Q: What does r2SCAN+rVV10 give for Al (111) on K2Te (111)?
A: The shortest distance across is 2.80 Å and the interface dipole is 1.81 eV.

Task: estimate the r2SCAN+rVV10 result for TiN (100) on cubic HfO2 (111).
Answer: shortest distance across 1.97 Å and interface dipole -0.175 eV